Compound  System  Method  Remark  Result
adsorbate-free amorphous HfO2  reaction Hf(OtBu)4 → Hf(OtBu)3* + OtBu* (Hf(OtBu)4 = tetrakis(tert-butoxo)hafnium), in-plane cell area 1.19 nm², pressure of the gas 10 Pa  transition-state theory on r²SCAN+rVV10  this method missed its lab check on sticking probabilities; crowded by its periodic images; one patch of a glass that a learned potential made; the product can fall back, so it assumes a further step that takes 1 s  log10 of the net rate per site in s⁻¹ at 150 °C, for this reaction in the absence of competing ones 0.8; log10 of the net rate per site in s⁻¹ at 250 °C, for this reaction in the absence of competing ones 0.8; log10 of the net rate per site in s⁻¹ at 350 °C, for this reaction in the absence of competing ones 0.8; log10 of the net rate per site in s⁻¹ at 450 °C, for this reaction in the absence of competing ones 0.8
clean TiN(100)  reaction [I]* + Ru(EtCp)2 → EtCp* + [I]Ru(EtCp)* (Ru(EtCp)2 = bis(ethylcyclopentadienyl)ruthenium) at a full inhibitor layer of iodoethane (bound by EtI → C2H5* + I*; 1.7 per nm²), less one molecule per cell,, 1.78 nm² supercell  r²SCAN+rVV10  -  reacting Ru-I distance at the transition state 3.47 angstrom; reacting C-Ti distance at the transition state 2.55 angstrom; TS Ru–C distance (reacting, shortest of 5) 2.25 angstrom; reacting ruthenium–carbon distance at the transition state, longest of 5 2.96 angstrom
hydroxylated hexagonal La2O3(0001), with 10.0 OH per nm²  reaction Ru(tmm)(CO)3 → RuC7H6O3* (in which the surface's O-H bond parts; Ru(tmm)(CO)3 = tricarbonyl(trimethylenemethane)ruthenium) at a full inhibitor layer of butanethiol (bound by BuSH + OH* → C4H9S* + H2O; 5.8 per nm²), 1.20 nm² cell, gas at 10 Pa  transition-state theory on rev-vdW-DF2//r²SCAN+rVV10  not checked against measurements; from a constrained structure, not a true saddle; the final products' energy is unknown; the slab has a lower form; the surface has many forms, and lower ones may exist; with estimated vibrations  log10 of the net rate per site in s⁻¹ at 150 °C, for this reaction in the absence of competing ones -69.6; log10 of the net rate per site in s⁻¹ at 250 °C, for this reaction in the absence of competing ones -56.5; log10 of the net rate per site in s⁻¹ at 350 °C, for this reaction in the absence of competing ones -47.7
bare Ru(0001)  reaction [C2H5S]* + Ru(tmm)(CO)3 → [C2H5S]Ru(tmm)(CO)2* + CO (Ru(tmm)(CO)3 = tricarbonyl(trimethylenemethane)ruthenium) at a full inhibitor layer of diethyl sulfide (bound by Et2S → C2H5S* + C2H5*; 2.5 per nm²), 1.57 nm² cell  optB88-vdW//r²SCAN+rVV10  not checked against measurements  ΔE_r for forming the adsorbed products from the non-interacting reactants -0.49 eV
a-SiO2 (4.1 OH/nm²)  reaction Ru(tmm)(CO)3 → Ru(tmm)(CO)2* + CO (Ru(tmm)(CO)3 = tricarbonyl(trimethylenemethane)ruthenium) at a full inhibitor layer of phenylphosphonic acid (bound by PhPO3H2 + OH* → PC6H6O3* + H2O; 3.4 per nm²), less one molecule per cell,, 1.45 nm² supercell  HSE06-D3(BJ)//r²SCAN+rVV10  not checked against measurements; a higher saddle may lie on the way; from a constrained structure, not a true saddle; one patch of a glass that a learned potential made; the constraint may raise the top; the slab has a lower form  E_TS − E(separated reactants) 2.48 eV; activation energy from the adsorbed state 3.35 eV; E_TS(inhibited) − E_TS(uninhibited), each at its best site 1.54 eV
bare cubic-phase TaN(100) with a distortion  reaction Ta(NMe2)5 → Ta(NMe2)4* + NMe2* (Ta(NMe2)5 = pentakis(dimethylamido)tantalum), in-plane cell area 1.54 nm², pressure of the gas 10 Pa  transition-state theory on r²SCAN+rVV10  this method missed its lab check on sticking probabilities; a higher saddle may lie on the way; a structure isn't fully relaxed; the ideal slab's distortion is peculiar to this cell; the saddle covers only part of the step; the saddle may be that of another motion  log10(k_−1/s⁻¹) for the reverse step at 250 °C -12.9; decadic logarithm of the reaction probability per incident molecule at 250 °C 0.0
model Ru native oxide: disordered RuO2 overlayer on Ru(0001), 3.8 OH per nm²  reaction O-H* + Ta(NMe2)5 → O-Ta(NMe2)4* + HNMe2 (Ta(NMe2)5 = pentakis(dimethylamido)tantalum), 1.57 nm² supercell  r²SCAN+rVV10  not checked against measurements; its electronic state is in doubt; one patch of a glass that a learned potential made  ΔE_r for non-interacting reactants going to non-interacting products -2.43 eV; desorption energy of the gaseous by-product 0.40 eV
clean (110) surface of tungsten  H2 adsorbed on a full inhibitor layer of octylphosphonic acid (bound by OctPO3H2 → PC8H18O3* + ½ H2; 5.4 per nm²), 1.48 nm² supercell  r²SCAN+rVV10  -  shortest adsorbate–surface H–W distance (H of the adsorbate, W of the surface) 1.85 angstrom; largest adsorption-induced H–H bond stretch in the molecule 16 %; adsorbate net charge from Bader analysis -0.11 e
Mo(110)-(2×1)-O (0.5 ML, threefold hollow sites)  reaction MoO2Cl2 → MoO2Cl* + Cl*, 1.12 nm² supercell  r²SCAN+rVV10  its electronic state is in doubt; other bonds change too  Bader charge of the reacting Cl atom at the transition state -0.59 e
bare TiN(100) versus amorphous SiO2 with 4.1 OH per nm²  initial uptake of bis(acetylacetonato)dicarbonylruthenium with no inhibitor, under 10 Pa of precursor  transition-state theory on rev-vdW-DF2//r²SCAN+rVV10 (no better than guessing on published processes)  this method missed its lab check on sticking probabilities; first steps on ideal surfaces, not a film's selectivity; one patch of a glass that a learned potential made; the limits are for a further step that takes 1 s or no time; the slab has a lower form; this approach missed its lab check on selectivity; uptake on SiO2 is rough; uptake on TiN(100) may be too high  lower limit of log10 of the uptake rate on TiN(100) over that on SiO2 at 150 °C 6.8; upper limit of log10 of the uptake rate on TiN(100) over that on SiO2 at 150 °C 12.8
bare Cu(111)  H2 adsorbed on a full inhibitor layer of butanoic acid (bound by nPrCOOH → C4H7O2* + ½ H2; 6.1 per nm²), 1.48 nm² cell  optB88-vdW//r²SCAN+rVV10  r2SCAN+rVV10 missed its lab check on layers' densities and losses  ΔE_ads for the molecularly adsorbed state (negative = stable) 0.02 eV
hydroxylated monoclinic ZrO2(-111), with 4.5 bridging OH per nm², carrying the product of O-H* + Ru(EtCp)(dmpd) → O-Ru(EtCp)* + Hdmpd  reaction Ru(EtCp)* + H2 → RuH* + EtCpH, 1.33 nm² supercell  HSE06-D3(BJ)//r²SCAN+rVV10  not checked against measurements; a barrierless path may exist; from a constrained structure, not a true saddle  E_TS − E(separated reactants) 0.09 eV